First-principles data

r²SCAN+U run on monoclinic Zn3Ni4Sb2O12 (No. 15) finished: largest spin moment within a sphere = 1.68 μB, mean spin splitting in the top 1 eV of filled states = 0.048 eV, mean spin splitting in the bottom 1 eV of empty states = 0.00 eV, best other order less best altermagnet = -0.3 meV per magnetic atom
r²SCAN run on V6PtSn (Pm-3) finished: largest spin moment within a sphere = 0.88 μB
r²SCAN+U+rVV10 run on monoclinic MnInBrCl2 (No. 11) finished: largest spin moment within a sphere = 4.36 μB
r²SCAN run on orthorhombic SrCr2B6 (No. 71) finished: largest spin moment within a sphere = 1.27 μB
r²SCAN+U run on CaFe5O7 (Cmcm) finished: largest spin moment within a sphere = 3.83 μB, best other order less best altermagnet = -9.1 meV per magnetic atom
r²SCAN+rVV10 run on rhombohedral CoPt3O8 (No. 166) finished: largest spin moment within a sphere = 0.71 μB
r²SCAN+U+rVV10 run on cubic Fr2MoI6 (No. 225) finished: largest spin moment within a sphere = 2.51 μB
r²SCAN run on YSc2Zr2 (P4/mbm) finished: largest spin moment within a sphere = 0.27 μB, mean spin splitting in the top 1 eV of filled states = 0.036 eV, mean spin splitting in the bottom 1 eV of empty states = 0.039 eV, largest spin polarisation of a current = 9 %, best other order less best altermagnet = 4.9 meV per magnetic atom
r²SCAN run on VPd3 (P63/mmc) finished: largest spin moment within a sphere = 1.70 μB
r²SCAN run on monoclinic Ba8Cr3N8 (No. 12) finished: largest spin moment within a sphere = 1.46 μB
r²SCAN+U run on tetragonal MnSnF4 (No. 109) finished: largest spin moment within a sphere = 4.26 μB, mean spin splitting in the top 1 eV of filled states = 0.095 eV, mean spin splitting in the bottom 1 eV of empty states = 0.025 eV, best other order less best altermagnet = 2.8 meV per magnetic atom
r²SCAN+rVV10 run on Li2AmBr6 (P-31m) finished: largest spin moment within a sphere = 5.41 μB
r²SCAN run on La8FeAg2 (C2/m) finished: largest spin moment within a sphere = 2.77 μB
r²SCAN+U run on tetragonal FeTaMoO6 (No. 102) finished: largest spin moment within a sphere = 3.39 μB, best other order less best altermagnet = -12 meV per magnetic atom
r²SCAN run on monoclinic LiYbW2O8 (No. 13) finished: largest spin moment within a sphere = 0.94 μB
r²SCAN+U run on monoclinic Sr2CrUO6 (No. 14) finished: largest spin moment within a sphere = 2.44 μB, mean spin splitting in the top 1 eV of filled states = 0.004 eV, mean spin splitting in the bottom 1 eV of empty states = 0.010 eV
r²SCAN run on hexagonal Y3MnGaS7 (No. 173) finished: largest spin moment within a sphere = 4.18 μB, mean spin splitting in the top 1 eV of filled states = 0.015 eV, mean spin splitting in the bottom 1 eV of empty states = 0.022 eV, best other order less best altermagnet = 0.1 meV per magnetic atom
r²SCAN+U run on tetragonal Ba2CuUO6 (No. 139) finished: largest spin moment within a sphere = 0.69 μB
r²SCAN run on hexagonal MnNiP (No. 189) finished: largest spin moment within a sphere = 3.24 μB
r²SCAN+rVV10 run on salesite basic copper iodate finished: largest spin moment within a sphere = 0.67 μB, mean spin splitting in the top 1 eV of filled states = 0.021 eV, mean spin splitting in the bottom 1 eV of empty states = 0.012 eV, best other order less best altermagnet = 0.6 meV per magnetic atom
r²SCAN+U+rVV10 run on Na6FeBr2Cl6 (Fm-3m) finished: largest spin moment within a sphere = 3.65 μB
r²SCAN run on orthorhombic Ba2Co4Ge3As (No. 38) finished: largest spin moment within a sphere = 1.38 μB, best other order less best altermagnet = -0.4 meV per magnetic atom
r²SCAN+U run on monoclinic KNpGeO5 (No. 15) finished: largest spin moment within a sphere = 1.82 μB, best other order less best altermagnet = -0.3 meV per magnetic atom
r²SCAN+rVV10 run on Tl2Au2UTe4 (C2/m) finished: largest spin moment within a sphere = 2.23 μB